First-principles data

1. Ti₅Si in Cmmm, 5 GPa: r2SCAN density of states N(E) averaged over approximately EF ± 0.2 eV 1.017 states/eV per atom, ΔH relative to R32 29.68 meV atom⁻¹
2. C6H4BrNO in P21/c, at 6 GPa: r²SCAN+D3(BJ) CBM effective mass 2.31 m0